Hf4Co (#87), at p = 6 GPa
functional: OFR2
density of electronic states g(E) within roughly 0.2 eV on either side of the Fermi level: 1.006 states/eV per atom

WNiCuAl (#216)
functional: AM05+SOC
density of electronic states g(E) within roughly 0.2 eV on either side of the Fermi level: 1.046 states/eV per atom